Calculated properties

monoclinic SnInAu₂ [No. 6] by r2SCAN meta-GGA -> reflectance (λ = 450 nm) 78 %, reflectance (λ = 550 nm) 79 %, reflectance (λ = 633 nm) 82 %, reflectance (λ = 650 nm) 82 %
C5H4ClNO [Fdd2] by r²SCAN+rVV10 shifted to the HSE06 gap -> n_a(589 nm) 1.90, refractive index at 589 nm for light polarized along b 1.99, refractive index n_c at 589 nm 1.59
tetragonal VLiCl₂F₄ [No. 139] by r²SCAN+rVV10 -> average electron effective mass 3.40 m₀
trigonal Nb₂MnRa₃O₉ [No. 164] by r²SCAN+U -> first-neighbor distance r(Nb–O) 1.93 angstrom, first-neighbor distance r(Mn–O) 2.22 angstrom, first-neighbor distance r(Ra–O) 2.93 angstrom
monoclinic TaEuNa₅As₄ [No. 9] by r²SCAN+rVV10 -> saturation magnetization 0.29 T
tetragonal Rh₄La₂Sb₃As [No. 115] by r2SCAN meta-GGA -> ω_p 3.22 eV, r.m.s. Fermi speed 3.96 ×10⁵ m/s, figure of merit ρ_0λ 20.3 ×10⁻¹⁶ Ω m², ω_p,min 1.75 eV, maximum plasma frequency 3.74 eV, ρλ along the most favorable axis 15.5 ×10⁻¹⁶ Ω m²
orthorhombic V₅O₉B [No. 36] by HSE06 hybrid DFT -> size of the largest magnetic moment inside any vanadium atomic sphere 1.52 μB
BaCo2P4 [I4/mmm] by r2SCAN meta-GGA (remark: metallic, and in good metals electrons carry most of the heat) -> Pugh's ratio B/G 1.63, longitudinal acoustic velocity 6.17 km s⁻¹, shear-wave speed c_s 3.58 km s⁻¹, average sound velocity 3.98 km s⁻¹, Θ_D 458 K, minimum lattice thermal conductivity κ_min 1.1 W/mK